Calculated properties

Calculations on Al (Fm-3m) with LDA yield a speed of sound (shear waves, polycrystal) of 3.614 km s⁻¹ and a Debye temperature (elastic) of 478.5 K. In experiments on it, the transverse speed of sound is 3109 m/s, or 3.109 km/s (polycrystal) and the Debye temperature is 398 K (calorimetric, fitted to heat capacity curve).
With r2SCAN, we obtain for Al2GaP3 (I-4m2, No. 119) a speed of sound (shear waves, polycrystal) of 4.208 km s⁻¹ and a Debye temperature (elastic) of 509.4 K.